DFT results

We ran GGA-PBE on BaSrRu2O6 (Amm2) (+1% uniaxial strain along [100]) (remark: doubtful) and found that its magnetic moment is 0.1 Bohr magnetons per atom. When PdPt2Ni9 (P4/mmm, no. 123) is calculated with r²SCAN, the magnetic moment is 0.7 Bohr magnetons per atom. We ran GGA-PBEsol on W2MnB2 (P4/mbm, no. 127) and found that its magnetic moment is 0.4 Bohr magnetons per atom. We ran r²SCAN on SbVSe4 (P-6m2) and found that its magnetic moment is 0.2 Bohr magnetons per atom.